First-principles data

| crystal | space group | case | functional | remark | result |
|---|---|---|---|---|---|
| CrPt9Ga2 | P4/mmm | Ge-on-Ga substitution (GeGa), substituted fraction x = 1/8 | PET-OMat-S (machine-learned potential) | - | ΔE_sub 0.73 eV |
| IrRhZnAl(110) slab | F-43m | 4.2-Å-thick slab | optB88-vdW | - | calculated E_gap 0.00 eV |
| Ti6NbBi | Amm2 | - | PET-OMat-S (machine-learned potential) | - | volume 18.3 Å³ per atom |
| PtAl3(110) slab | Pnma | 7.6-Å-thick slab | DFT (LDA) | - | electron work function 4.43 eV |
| Gd2Si2O7(010) slab | P21/c | 5.5-Å-thick slab | DFT-HSE06 | - | largest single-site spin moment (m_max) 6.903 μB |
| Ni6Zn2Ge | P-62m | - | DFT-PBEsol | - | average DOS within approximately ±0.4 eV of the Fermi level 0.895 states/eV per atom |
| Ge3Si | Pmm2 | As-on-Ge substitution (AsGe) (next to 4 Ge), substituted fraction x = 1/24 | DFT-r2SCAN | - | calculated occupied-unoccupied gap 0.000 eV |
| CmCdO2 | P4/mmm | - | PBEsol+U | - | highest phonon frequency at q = 0 for the cell used in the calculation 271.9 cm-1; largest single-site spin moment (m_max) 6.507 μB |
| BaNb4O6 | P4/mmm | Sn-on-Nb substitution (SnNb) (5-fold site), substituted fraction x = 1/16 | r2SCAN+SOC | - | ΔE_sub 3.52 eV |
| Cs2MoBr6 | Fm-3m | Se-on-Br substitution (SeBr), substituted fraction x = 1/24 | optB88-vdW | - | average DOS within approximately ±0.4 eV of the Fermi level 0.370 states/eV per atom; spin polarization P close to the Fermi level 98.22 %; net spin magnetic moment per cell 7 μB; largest single-site spin moment (m_max) 1.788 μB |
| Ti3Cu2Al | P4/mmm | Ag-on-Cu substitution (AgCu), substituted fraction x = 1/8 | OFR2 | - | average DOS within approximately ±0.4 eV of the Fermi level 1.059 states/eV per atom |
| VAu3(100) slab | P4/nmm | 9.3-Å-thick slab | DFT (LDA) | - | average DOS within approximately ±0.2 eV of the Fermi level 0.480 states/eV per atom |
| CrS2 | R3m | sheet, 4 layers | HISS | - | calculated E_gap 0.99 eV |
| Cd4Se3Te | Pc | Sb-on-Se substitution (SbSe) (site 1 of 3), substituted fraction x = 1/12 | DFT-PBEsol | doubtful | net spin magnetic moment per cell 0.164 μB; largest single-site spin moment (m_max) 0.034 μB |
| FeSi2 | Cmce | Hf-on-Fe substitution (HfFe) (site 2 of 2), substituted fraction x = 1/16 | DFT-PBEsol | - | ΔE_sub 3.35 eV |
| TiVO4 | C2221 | (110) surface, 9.2 Å film | r2SCAN+D3(BJ) | doubtful: the cells may differ in a second way, such as a distortion that only some of them made, so their differences needn't come from the stated change | largest single-site spin moment (m_max) 1.436 μB |
| Fe3Pt2Pd2Ni3 | P4mm | Co-on-Ni substitution (CoNi) (next to 4 Fe, 4 Ni and 4 Pt), x_Co = 16.7% | DFT-PBEsol | - | unit-cell parameter a 2.656 Å; lattice parameter c 17.88 Å; ⟨dNN⟩ (dopant site, 12-fold coordination) 2.577 Å; ΔV/V (per-atom volumes) 0.078 % |
| Mg2SnGeN4 | Pmn21 | Au-on-Mg substitution (AuMg), substituted fraction x = 1/8 | DFT-r2SCAN | - | unit-cell parameter a 6.550 Å; unit cell dimension b 5.938 Å; lattice parameter c 5.323 Å; ⟨dNN⟩ (dopant site, 4-fold coordination) 2.282 Å; ΔV/V (per-atom volumes) 1.569 % |
| FeCu8 | I4/mmm | (100) surface, 7.6 Å film | optB88-vdW | not the ground state; doubtful | spin polarization P close to the Fermi level -45.85 % |
| MgAg5Ga6(010) slab | C2/m | 13.2-Å-thick slab | DFT-HSE06 | - | calculated E_gap 0.00 eV |
| YGeBi | Cmcm | - | vdW-DF-cx | doubtful: it includes the strain energy of another functional's geometry | ΔHf -0.65 eV/atom |
| B2 VRu(110) slab | - | 16.8-Å-thick slab | BLYP | - | electron work function 4.28 eV |
| Hf2S3Te | Pm | 2D slab, layer number N = 1 | rev-vdW-DF2 | doubtful | electron work function 5.05 eV |
| Nb3Mo13 | Amm2 | neutral interstitial C (C_i), Mo-rich environment, 32 atoms per supercell | PET-OMat-S (machine-learned potential) | - | formation enthalpy 0.93 eV |
| Al2InGaP3Sb | Amm2 | - | DFT-PBEsol | - | volume 23.5 Å³ per atom |
| CrVO4-type InPO4 | - | Si-on-In substitution (SiIn), substituted fraction x = 1/6 | r2SCAN-L | doubtful: it includes the strain energy of another functional's geometry | ΔE_sub 1.36 eV |
| Zr2InN MAX phase | - | - | DFT-r2SCAN | - | average DOS within approximately ±0.4 eV of the Fermi level 0.399 states/eV per atom |
| VIr2Co | P4/mmm | - | DFT-r2SCAN | - | average DOS within approximately ±0.4 eV of the Fermi level 0.620 states/eV per atom |
| Cs2In2As2O(110) slab | C2/m | 12.1-Å-thick slab | DFT-PBEsol | - | valence band maximum below the vacuum level 3.38 eV |
| ScTi2Al4 | I4/mmm | neutral Ti vacancy (VTi), 28 atoms/cell | TASK | - | average DOS within approximately ±0.4 eV of the Fermi level 0.701 states/eV per atom |
| Nb6CP2 | C2/m | - | DFT-PBEsol | - | Debye temperature from elastic constants 507.9 K |
| Cu2ZnGeTe4 | I-4 | W-on-Cu substitution (WCu) (site 2 of 2), substituted fraction x = 1/8 | SCAN+rVV10 | doubtful: it includes the strain energy of another functional's geometry | ΔE_sub 3.42 eV |